Calculated properties

Sn2GeSi5 (P-42m) | PET-MAD-S 1.6 (machine-learned potential) (remark: without LO-TO splitting) | highest zone-center phonon 438 cm⁻¹
orthorhombic Zr₂Ru₃GeSi₃ (Amm2) | MACE-MPA-0 (machine-learned potential) | volume 15.7 Å³ per atom
Ag2ZnSiS4 (Pmn21), -2% biaxial strain in the (001) plane | PBEsol | lowest optical phonon at the zone centre (negative if imaginary) 35.70 cm⁻¹ | mean electronic relative permittivity 6.933 | long-wavelength refractive index (mean over directions) 2.633
tetragonal LaWN₂ (P4/mmm) | PET-OMat-S (machine-learned potential) | elastic constant C44 99.16 GPa | Poisson's ratio (Hill average) 0.213 | longitudinal speed of sound in a polycrystal 5.721 km/s | transverse speed of sound in a polycrystal 3.454 km/s | elastic Debye temperature 466.3 K
tetragonal La₂O₂Se (I4/mmm), biaxially strained by +1% in the (001) plane, cell otherwise fixed | PET-OMat-S (machine-learned potential) | energy relative to the unstrained cell 2.324 meV/atom | mean in-plane stress, positive in tension 1.681 GPa
rhombohedral Ba₂BN₂Br (R3̄m), constrained to the Ba₂BN₂Cl lattice | SG4 | computed band gap 2.35 eV
monoclinic TlSbBr₆ (C2/m) | r2SCAN | shear modulus (Hill average) 3.48 GPa | Young's modulus (Hill average) 9.01 GPa | Poisson's ratio (Hill average) 0.295 | longitudinal speed of sound in a polycrystal 1.649 km/s | transverse speed of sound in a polycrystal 0.889 km/s
Y2ZrO3 (I4/mmm), on the lattice of Y2ZrN3 | r2SCAN (remark: doubtful) | density of states within about 0.2 eV of the Fermi level 0.303 states/eV per atom
orthorhombic V₅Sn (Cmmm) | r2SCAN+SOC | formation energy -0.06 eV per atom
trigonal CaZn₇O₈ (P3m1), +2.25% biaxial strain parallel to (101̄0) | SevenNet-l3i5 (machine-learned potential) | energy relative to the unstrained cell 5.933 meV/atom | mean in-plane stress, positive in tension 3.275 GPa
L10 MnPd (P4/mmm) | WC | density of states within about 0.4 eV of the Fermi level 0.464 states/eV per atom | largest spin moment on one atom 3.653 μB; vs expt.: MnPd (CuAuI type, P4/mmm): ordered moment 4.4 μB (for Mn, 298 K, neutron diffraction)
Mg2CuInS4 (I-42m) | PET-MAD-S 1.6 (machine-learned potential) | formation energy -1.16 eV per atom
tetragonal MgZnGeS₄ (I4̄), uniaxial strain ε = -2.4% along [110] | PBEsol (remark: without LO-TO splitting) | highest zone-center phonon 388 cm⁻¹
rhombohedral Na₃LuI₆ (R3) | PET-MAD-S 1.6+D3(BJ) (machine-learned potential) | elastic constant C44 8.78 GPa | Poisson's ratio (Hill average) 0.315 | longitudinal speed of sound in a polycrystal 2.379 km/s | transverse speed of sound in a polycrystal 1.236 km/s | elastic Debye temperature 124.1 K
dhcp Pd (P6₃/mmc), ε = +1.6% along [112̄0], all other strain components zero | MEAM (force field) | lowest optical phonon at the zone centre (negative if imaginary) 60.75 cm⁻¹
HfZrN (Pmn21) | PBEsol (remark: without LO-TO splitting) | highest zone-center phonon 563 cm⁻¹